DFT results

fcc Cu(111) / bcc Mo(110) junction, stack given from the bottom upwards, 11:9 matched surface cells, coherency strain up to 1%, azimuthal misorientation 5° between successive crystals' close-packed rows
functional: r2SCAN
remark: this method missed its lab check; an idealized interface
work of adhesion (between the lower Cu and the upper Mo): 3.60 J/m²

fcc Cu(111) / D513 Pd2Al3(11-20) junction, stack given from the bottom upwards, 20:3 matched surface cells, coherency strain up to 1.1%, azimuthal misorientation 13° between successive crystals' close-packed rows
functional: r2SCAN
remark: this method missed its lab check; an idealized interface
work of adhesion (between the lower Cu and the upper Pd2Al3): 2.47 J/m²

coincidence interface of RuAl(110) with N-terminated TiN(111), 13:21 heterointerface supercell, azimuthal angle 11.3°, misfit strain of 1.7% and -1.2% accommodated in TiN
functional: PBEsol
remark: the same calculation in r2SCAN missed its lab check; an idealized interface
work of adhesion: 3.21 J/m²

hcp Ru(0001) / C11b MoSi2(110) junction, bottom-up layer order, 3:1 surface-cell ratio, up to 1.9% applied strain, close-packed rows parallel
functional: r2SCAN
remark: this method missed its lab check; an idealized interface
work of adhesion (between the lower Ru and the upper MoSi2): 4.73 J/m²

the hcp Ru(0001) / Ti-terminated Mn5Si3-type Ti5Si3(10-10) junction, listed from the bottom up, matched at 17:3 surface cells, strained by up to 2.5%, each crystal's close-packed rows turned from the last one's by 13°
functional: r2SCAN
remark: this method missed its lab check; an idealized interface
work of adhesion (between the lower Ru and the upper Ti5Si3): 4.68 J/m²

Mo(110)/TaSi2(0001) contact (bcc Mo, C40 TaSi2), stack given from the bottom upwards, 11:4 matched surface cells, coherency strain up to 2.2%, azimuthal misorientation 11° between successive crystals' close-packed rows
functional: RPBE
remark: the same calculation in r2SCAN missed its lab check; an idealized interface
work of adhesion (between the lower Mo and the upper TaSi2): 3.82 J/m²

bcc W(110) / D022 Al3Nb(112) junction, bottom-up layer order, 12:3 surface-cell ratio, up to 1% applied strain, close-packed rows parallel
functional: RPBE
remark: the same calculation in r2SCAN missed its lab check; an idealized interface
work of adhesion (between the lower W and the upper Al3Nb): 3.83 J/m²

the C54 TiSi2(001) / 4 atomic planes of hcp Ti(0001) / bcc Mo(110) junction, listed from the bottom up, matched at 7:19:21 surface cells, strained by up to 2.9%, each crystal's close-packed rows turned from the last one's by 11° then 0°, with a the shortest axis and c the longest
functional: PBEsol
remark: the same calculation in r2SCAN missed its lab check; an idealized interface; a lower structure may exist
work of adhesion (between the lower TiSi2 and the Ti): 4.04 J/m²
work of adhesion (between the Ti and the upper Mo): 5.06 J/m²

the coincidence interface of Cu(111) with β-Si3N4(0001), matched at 9:1 surface cells, rotated by 0°, Si3N4 strained by -0.3% and -0.3%
functional: r2SCAN+rVV10
remark: the same calculation in r2SCAN missed its lab check; an idealized interface
work of adhesion: 2.64 J/m²
work of separation (each face keeping its interfacial atoms): 3.25 J/m²

coincidence interface of Cu(111) with C-terminated 3C-SiC(-1-1-1), 13:9 heterointerface supercell, azimuthal angle 13.9°, misfit strain of -1.4% and -1.4% accommodated in SiC
functional: RPBE
remark: the same calculation in r2SCAN missed its lab check; an idealized interface
work of adhesion: 2.32 J/m²

rock-salt TaC(001) / bcc Mo(110) junction, stack given from the bottom upwards, 5:7 matched surface cells, coherency strain up to 0.6%, azimuthal misorientation 9° between successive crystals' close-packed rows
functional: r2SCAN
remark: this method missed its lab check; an idealized interface
work of adhesion (between the lower TaC and the upper Mo): 3.21 J/m²

bcc Mo(110) / Al-terminated θ-CuAl2(110) junction, stack given from the bottom upwards, 15:5 matched surface cells, coherency strain up to 2.8%, azimuthal misorientation 2° between successive crystals' close-packed rows
functional: RPBE
remark: the same calculation in r2SCAN missed its lab check; an idealized interface
work of adhesion (between the lower Mo and the upper CuAl2): 2.57 J/m²